Computed values

We ran r²SCAN on B2 TiCo [No. 221] and found that its ρ is 6.65 g/cm^3, its cohesive energy (E_coh) is 5.11 eV atom⁻¹ and its total DOS at the Fermi energy is 0.578 per eV per atom. When Zn2AlO2N [No. 44] is calculated with HSE06, the calculated smallest direct band-gap energy E_g,dir is 1.96 eV, the ρ is 4.97 g/cm^3 and the energy above the lowest-energy combination of other phases is 111 meV/atom. We ran RPBE on the (111) facet of hafnium iridium hydride (Hf2Ir6H) [No. 225] and found that its CO adsorption energy (RPBE) is -1.909 eV. When GaAlSb2 [I-42d] is calculated with r2SCAN+rVV10, the rigidity modulus is 33 GPa and the Young modulus is 84 GPa. When a dilute Mo solute in niobium boride (Nb3B2) [No. 127] is calculated with r²SCAN, the enthalpy of dissolution per Mo atom is -0.21 eV, the Mo solution enthalpy at saturation is -0.02 eV and the Mo solute misfit volume ΔV is -2.4 Å³. We ran r²SCAN on ruthenarsenite (ruthenium monoarsenide) and found that its net magnetic moment μ is 0.00 μ_B/atom. We ran r²SCAN on the (10-1) facet of Zr6C5O [No. 12] and found that its work function φ is 3.12 eV. We ran HSE06 on orthorhombic silicon(IV) selenide and found that its calculated E_g is 2.42 eV. In experiments on SiSe2 (phase not stated), the band gap is 2.4 eV. We ran BEEF-vdW on intermetallic La4Pd3Sn [No. 25] and found that its average volume per atom is 28.2 Å³/atom. We ran r2SCAN+U with 4 eV on Mo on the (001) facet of beta′-molybdic anhydride [No. 14] (on: anion, u: Mo 4) and found that its adsorption energy of atomic hydrogen on a surface anion is -1.18 eV. We ran DD-r2SCANH with spin-orbit coupling on Na2AgAlP2 [Cmce] and found that its calculated E_g is 2.13 eV. When barium bismuth selenide (Ba3Bi2Se6) [No. 12] is calculated with r2SCAN+rVV10, the calculated E_g is 0.93 eV. When barium chromium oxide (Ba5Cr5O14) [No. 164] is calculated with HSE06, the calculated E_g is 0.30 eV. When hafnium tantalum aluminum carbide (Hf3TaAl2C2) [No. 156] is calculated with r2SCAN+rVV10, the rigidity modulus is 121 GPa and the Young modulus is 291 GPa. When the (0001) facet of zirconium aluminum carbide (Zr3Al3C5) [No. 194] is calculated with PBEsol, the surface energy per unit area is 1.75 J m-2. When the (112) facet of intermetallic SrAuIn2 [No. 63] is calculated with r²SCAN, the surface energy per unit area is 0.67 J m-2.